Task: estimate the HSE12 result for P(S) (site 1 of 3) in NbW3S3Se5 (#156) (1-in-9 replacement).
Answer: density of electronic states g(E) within roughly 0.4 eV on either side of the Fermi level 0.248 states/eV per atom

Task: estimate the LDA result for Co6Ga5Ge (#65).
Answer: density of electronic states g(E) within roughly 0.4 eV on either side of the Fermi level 0.724 states/eV per atom

Q: What does HSE06 give for v(Sn) (q = 0) in HfRhSn (#190) (cell size N_atoms = 36)?
A: The density of electronic states g(E) within roughly 0.4 eV on either side of the Fermi level is 0.337 states/eV per atom.

Task: estimate the SOGGA result for Ga(Y) (q = 0) in Mg3Y3Cu2Ga (#157) (cell size N_atoms = 27).
Answer: density of electronic states g(E) within roughly 0.4 eV on either side of the Fermi level 0.675 states/eV per atom